When PbK2STe (space group #11) is calculated with DFT (r2SCAN), the volume is 39 Å3/atom.
We ran DFT (PBEsol) on FeTiBa2O6 (space group #225) (remark: doubtful) and found that its ΔHf is -2.6 eV/atom.